DFT results

Task: estimate the r²SCAN result for Fe5NiAl6(010) surface (Cmmm, orthorhombic) (6.0 Å thick film).
Answer: net moment 0.9 μB per atom

Task: estimate the TASK result for CaCoPdGe2 (I-4m2).
Answer: net moment 0.2 μB per atom

Q: What does rVV10 give for CrCl2I (Cmcm, orthorhombic) (remark: not the ground state)?
A: The net moment is 0.8 μB per atom.

Q: What does AM05 give for KAgReCl6 (P312)?
A: The net moment is 0.3 μB per atom.

Task: estimate the vdW-DF2 result for CoPt8(100) surface (I4/mmm, tetragonal) (16.5 Å thick film).
Answer: net moment 0.4 μB per atom

Task: estimate the HISS result for Fe2Co3Pd3(11-20) surface (P3m1, trigonal) (4.0 Å thick film).
Answer: net moment 1.7 μB per atom

Q: What does r²SCAN give for Rh3NiPt3 (Cmcm, orthorhombic)?
A: The net moment is 0.4 μB per atom.

Q: What does HSE06 give for MnFe3Co2SnSi (P-4m2, tetragonal) (remark: doubtful: the cell isn't fully relaxed)?
A: The net moment is 2.0 μB per atom.

Q: What does LDA give for TiFe2In (P4/mmm)?
A: The net moment is 0.2 μB per atom.

Q: What does PBEsol give for a (101) film of Ag2Cu3 (about 8 Å thick, with Ti for the outermost Ag)?
A: The net moment is 0.1 μB per atom.

Q: What does r²SCAN give for Co5PdNi6(010) surface (Cmmm, orthorhombic) (15.7 Å thick film)?
A: The net moment is 1.2 μB per atom.

Q: What does PBEsol give for Co4Pt5Ni4(101) surface (I4/m, tetragonal) (10.2 Å thick film)?
A: The net moment is 0.9 μB per atom.

Task: estimate the SOGGA result for RhCo4 (R-3m, rhombohedral).
Answer: net moment 1.5 μB per atom

Task: estimate the PBEsol result for Co2NiCu(100) surface (I-4m2, tetragonal) (3.5 Å thick film).
Answer: net moment 1.0 μB per atom

Task: estimate the PBEsol result for RuFeRhGa (F-43m, cubic).
Answer: net moment 1.0 μB per atom

Q: What does r²SCAN give for CaMnAsH (P4/nmm, tetragonal)?
A: The net moment is 1.1 μB per atom.

Task: estimate the r²SCAN result for Sc2FePt(110) surface (P4/mmm, tetragonal) (6.7 Å thick film).
Answer: net moment 0.4 μB per atom

Task: estimate the HSE06 result for NaMn3O6 (C2/m, monoclinic).
Answer: net moment 0.8 μB per atom

Task: estimate the HSE06 result for a (010) thin film of Co2Pt2NiAl (slab thickness of about 7 Å, indexed in the ordered cell, Al atoms nearest the surface replaced with Cu).
Answer: net moment 0.9 μB per atom

Q: What does PBEsol give for Ni7Al(100) surface (I4/mmm, tetragonal) (8.7 Å thick film)?
A: The net moment is 0.4 μB per atom.

Task: estimate the r²SCAN result for Co2Si3(0001) surface (P-3m1, trigonal) (18.5 Å thick film).
Answer: net moment 0.1 μB per atom

Q: What does r2SCAN+D3(BJ) give for Mg2VBr6 (C2/m, monoclinic)?
A: The net moment is 0.3 μB per atom.

Q: What does r²SCAN give for FeRh2Al3(110) surface (P4/mmm, tetragonal) (8.3 Å thick film)?
A: The net moment is 0.3 μB per atom.

Q: What does optPBE-vdW give for a (100) thin film of Ca2CuFeO3S (approximately 8 Å thick)?
A: The net moment is 0.5 μB per atom.

Q: What does r²SCAN give for TiTaCo4Ni2 (Pmm2, orthorhombic) (remark: doubtful)?
A: The net moment is 0.3 μB per atom.

Task: estimate the HSE06 result for BaOsF6 (R-3, rhombohedral).
Answer: net moment 0.2 μB per atom

Task: estimate the r²SCAN result for SrMn2F6 (P-31m).
Answer: net moment 1.1 μB per atom

Q: What does PBEsol give for CoFe(110) surface (Pm-3m, cubic) (7.9 Å thick film)?
A: The net moment is 2.2 μB per atom.

Q: What does MGGAC give for a (10-11) thin film of Ti3In2 (parent-cubic {411} orientation, thickness of about 8 Å, with replacement of the outermost indium by thallium)?
A: The net moment is 0.7 μB per atom.

Task: estimate the r2SCAN+rVV10 result for MnPt2Zn8(010) surface (Immm, orthorhombic) (7.0 Å thick film) (remark: not the ground state).
Answer: net moment 0.4 μB per atom

Task: estimate the PBEsol result for FeBi2F8 (C2/m).
Answer: net moment 0.4 μB per atom

Q: What does PBEsol give for a (101) thin film of Sr3Co2O4Cl2 (roughly 8 Å in thickness, outermost Co sites occupied by Fe)?
A: The net moment is 0.5 μB per atom.